SevenNet-l3i5 (machine-learned potential) gives Ag2CuIn [Pmm2] a formation energy per atom of 0.01 eV atom⁻¹.

PBE gives trigonal Au3 Sb4 Sn2 [P-3m1, trigonal] (remark: doubtful: it includes the strain energy of another functional's geometry) a formation energy per atom of 0.01 eV atom⁻¹.

RPBE+D3 gives SnSi2C3 [P3m1] (-3% biaxial strain in the (0001) plane) a cell volume per atom of 12.1 Å3/atom.

LDA predicts that orthorhombic ordered W0.25Mo0.75S2 [Imm2, orthorhombic] ((010)-plane biaxial strain: +2.4%) has a calculated energy gap of 0.53 eV.